Simulation summary

Formula & Case & Functional & Remark & Wavenumber of the soft transverse optical phonon polarised along a [cm-1] & Soft-mode wavenumber along b [cm-1] & Soft-mode frequency (E ∥ c) [cm-1] & Relative weight of the soft mode in the phonon part of the permittivity (E ∥ a) & Ratio of the soft-mode dielectric strength to the ionic permittivity along b & Fraction of the c-axis ionic permittivity due to the soft mode \\
\hline
Sr$_{5}$Ti$_{4}$O$_{13}$ (Ruddlesden-Popper) & (001) film at -2% biaxial strain, space group Ccce, the ideal Ruddlesden-Popper cell's axes a ≤ b & PBEsol & the same calculation in r2SCAN+rVV10 missed its lab check; r2SCAN+rVV10 missed a lab check of how strain shifts anatase's soft mode & 124 & 124 & 89 & 0.28 & 0.28 & 0.11 \\
Y-doped rutile TiO$_{2}$ with 4 Y replacing Ti and 2 O vacancies per 8 formula units & lowest arrangement found, stress-free, space group P1, the ideal rutile cell's axes a ≤ b & PBEsol & the same calculation in r2SCAN+rVV10 missed its lab check; the rutile cell is probably only metastable; undoped rutile TiO2 comes out much too soft & 215 & 228 & 246 & 0.09 & 0.14 & 0.11 \\
anatase polymorph of TiO$_{2}$ with substitution of 1 Ti by Ca and 2 O by F in every 16 formula units & lowest arrangement found, stress-free, space group P-4m2, the ideal anatase cell's axes a ≤ b & r2SCAN+rVV10 & this method missed its lab check & 251 & 251 & 317 & 0.45 & 0.45 & 0.44 \\
CaHfO$_{3}$ in its perovskite form & (111) film at -2% biaxial strain, space group P21/c, pseudocubic axes a ≤ b ≤ c & r2SCAN+rVV10 & this method missed its lab check; r2SCAN+rVV10 missed a lab check of how strain shifts anatase's soft mode & 92 & 202 & 202 & 0.18 & 0.16 & 0.16 \\